DFT results

We ran r2SCAN meta-GGA on an O atom (bonded to 1 In, 2 Ga and 1 Zn; 3.93 Å from the defect) at an O vacancy (charge +2; the missing O was bonded to 1 In, 1 Ga and 2 Zn; nearest metals Zn at 1.9 Å, Ga at 2.1 Å, Zn at 2.5 Å, In at 3.0 Å and Ga at 3.1 Å) in amorphous InGaZnO4 (remark: not checked against measurements; a learned potential made the glass; without the cell's charged background, about 0.2 eV higher per unit of positive charge; with the core hole its sign may differ) and found that its initial-state ΔBE(O 1s) vs. the O mean in the defect-free film is 0.41 eV and its initial-state contribution to the O 1s binding energy shift, referenced to the same atom with no defect present is 0.09 eV.